Compound	Space group	Case	Functional	Remark	Result
L12 PdCu₃	Pm3̄m	+1.5% uniaxial strain along [110]	OFR2	doubtful: the k-mesh, or the interpolation on it, may be too coarse	average DOS within approximately ±0.2 eV of the Fermi level 0.377 states/eV per atom; Fermi velocity averaged over the Fermi surface 6.948 10⁵ m/s
ReFeCoGe	F-43m	-	GGA-PBEsol	-	average DOS within approximately ±0.2 eV of the Fermi level 0.916 states/eV per atom; Fermi velocity averaged over the Fermi surface 2.290 10⁵ m/s; degree of spin polarisation around E_F 14.96 %; highest spin magnetic moment among all atomic sites 1.614 μ_B
CoNiAg₂	P6̄m2	-	r2SCAN+rVV10	-	average DOS within approximately ±0.2 eV of the Fermi level 0.742 states/eV per atom; degree of spin polarisation around E_F -59.97 %; highest spin magnetic moment among all atomic sites 1.999 μ_B
TiIr₂Al	Fm3̄m	-	GAM	-	average DOS within approximately ±0.2 eV of the Fermi level 1.111 states/eV per atom; Fermi velocity averaged over the Fermi surface 2.305 10⁵ m/s